Calculated properties

According to r2SCAN, LiMn2F6 (space group P4_2nm) has a volume of 11.7 Å³ per atom. At the HSE06 level, Ni4Mn5F18 (space group P321) shows a volume of 12.1 Å³ per atom.